Calculated properties

crystal & system & method & remark & result \\
\hline
OH-terminated amorphous Ta2O5 (4.7 OH nm⁻²) & reaction O-H* + Mo(NtBu)2(NMe2)2 → O-Mo(NtBu)(NHtBu)(NMe2)2* (Mo(NtBu)2(NMe2)2 = bis(tert-butylimido)bis(dimethylamido)molybdenum), 1.27 nm² supercell, gas pressure 10 Pa & transition-state theory on optB88-vdW//r2SCAN+rVV10 & r2SCAN+rVV10 missed its lab check on sticking probabilities; a lower, reacted state exists; crowded by its periodic images; one patch of a glass that a learned potential made; the slab has a lower form; with estimated vibrations & log10 of the forward rate constant from the adsorbed state (s⁻¹) at 250 °C 6.7 \\
amorphous Si3N4 film surface with NH2 and NH site densities of 4.3 and 4.3 nm⁻², respectively & reaction [C5H7O2]* + Ti(NMe2)4 → NMe2* + [C5H7O2]Ti(NMe2)3 (Ti(NMe2)4 = tetrakis(dimethylamido)titanium) at a full inhibitor layer of acetylacetone (enol) (bound by Hacac + NH2* → C5H7O2* + NH3; 3.4 per nm²), less one molecule per cell,, 1.16 nm² supercell, gas pressure 10 Pa & transition-state theory on ωB97M-V//r2SCAN+rVV10 & not checked against measurements; from a constrained structure, not a true saddle; its edge-sharing tetrahedra may be unusually reactive; one patch of a glass that a learned potential made; the slab has a lower form; with estimated vibrations & log10 of the forward rate constant from the adsorbed state (s⁻¹) at 250 °C -24.2 \\
amorphous SiO2 with 4.1 OH per nm² & reaction Mo(CO)6 → Mo(CO)5* + CO at a full inhibitor layer of 1,2,4-triazole (bound by triazole + OH* → C2H2N3* + H2O; 3.4 per nm²), less one molecule per cell,, 1.45 nm² cell, gas at 10 Pa & transition-state theory on HSE06-D3(BJ)//r2SCAN+rVV10 & not checked against measurements; one patch of a glass that a learned potential made; the slab has a lower form; with estimated vibrations & log10 of the forward rate constant from the adsorbed state (s⁻¹) at 250 °C -4.1 \\
H-terminated Si(100)-(2×1), one H per surface dimer atom & reaction Si-H* + Hf(MeCp)2Me(OMe) → Si-Hf(MeCp)2Me* + MeOH (Hf(MeCp)2Me(OMe) = methoxo(methyl)bis(methylcyclopentadienyl)hafnium), 1.18 nm² supercell, gas pressure 10 Pa & transition-state theory on optB88-vdW//r2SCAN+rVV10 & r2SCAN+rVV10 missed its lab check on sticking probabilities; a lower path may exist; the saddle may be that of another motion; with estimated vibrations & log10 of the forward rate constant from the adsorbed state (s⁻¹) at 250 °C -3.4 \\
OH-terminated amorphous HfO2 (6.7 OH nm⁻²) & reaction O-[C3H9Si]* + Hf(NMe2)4 → O-Hf(NMe2)3* + [C3H9Si]NMe2 (Hf(NMe2)4 = tetrakis(dimethylamido)hafnium) at a full inhibitor layer of (diethylamino)trimethylsilane (bound by SiMe3(NEt2) + H* → SiC3H9* + C4H11N; 2.5 per nm²), 1.19 nm² supercell, gas pressure 10 Pa & transition-state theory on rev-vdW-DF2//r2SCAN+rVV10 & not checked against measurements; an unconfirmed saddle; one patch of a glass that a learned potential made; other bonds change too; with estimated vibrations & log10 of the forward rate constant from the adsorbed state (s⁻¹) at 250 °C -10.3 \\
OH-terminated amorphous Al2O3 (7.2 OH nm⁻²) & reaction Hf(NEtMe)4 → Hf(NEtMe)3* + NEtMe* (Hf(NEtMe)4 = tetrakis(ethylmethylamido)hafnium), 2.22 nm² supercell, gas pressure 10 Pa & transition-state theory on optB88-vdW//r2SCAN+rVV10 & r2SCAN+rVV10 missed its lab check on sticking probabilities; includes a surface proton's move; one patch of a glass that a learned potential made; the slab has a lower form; with estimated vibrations & log10 of the forward rate constant from the adsorbed state (s⁻¹) at 250 °C 5.1 \\
W(110) (clean surface) & reaction Mo(CO)6 → Mo(CO)6* (between the inhibitors) at a full inhibitor layer of (dimethylamino)trimethylsilane (bound by SiMe3(NMe2) → SiC5H14N* + ½ H2; 2.0 per nm²), 1.48 nm² supercell, gas pressure 10 Pa & transition-state theory on rev-vdW-DF2//r2SCAN+rVV10 & not checked against measurements; from a constrained structure, not a true saddle; the inhibitors move aside, over an unknown barrier; the top may be a constrained point on the way into the layer; with estimated vibrations & log10 of the forward rate constant from the adsorbed state (s⁻¹) at 250 °C 9.2 \\
hydroxylated monoclinic ZrO2 (-111) surface with a bridging OH density of 4.5 nm⁻² & reaction [C2H3O2]* + MoO2Cl2 → Cl* + [C2H3O2]MoO2Cl* at a full inhibitor layer of acetic acid (bound by AcOH + OH* → C2H3O2* + H2O; 4.5 per nm²), less one molecule per cell,, 1.33 nm² supercell, gas pressure 10 Pa & transition-state theory on rev-vdW-DF2//r2SCAN+rVV10 & not checked against measurements; from a constrained structure, not a true saddle; the constraint may raise the top; with estimated vibrations & log10 of the forward rate constant from the adsorbed state (s⁻¹) at 400 °C 0.6 \\